DFT results

We ran LAK on r2SCAN geometries on an O atom (neighbours Ga at 1.89 Å (which has 3 O), In at 2.15 Å (6 O), Zn at 2.16 Å (5 O), In at 2.30 Å (6 O); 3.28 Å from the defect) at an O vacancy (charge +1; the missing O was bonded to 1 Ga and 2 Zn; nearest metals Ga at 1.8 Å, Zn at 2.1 Å, Zn at 2.1 Å, Zn at 3.2 Å and Zn at 3.5 Å) in amorphous InGaZnO$_{4}$ cooled from the melt at 3 K/ps (remark: not checked against measurements; a learned potential made the glass; this form is never the stable one in HSE06) and found that its contact hyperfine parameter for O-17 is -35.5 MHz, its smallest-magnitude principal value of the ¹⁷O hyperfine tensor is -26.3 MHz, its ¹⁷O HFC tensor principal value of intermediate magnitude is -26.4 MHz and its largest-magnitude principal component of the oxygen-17 hyperfine interaction is -53.8 MHz.